Calculations on rhombohedral Th4C3As (#166) with r2SCAN meta-GGA yield an average volume per atom of 21.3 Å³/atom.
Calculations on cubic CaO2 (calcium dioxide) (#205) with r2SCAN+rVV10 yield a formation enthalpy of -2.15 eV/atom. Experiment gives CaO2 (I4/mmm) a formation enthalpy of -157.5 kcal/mol.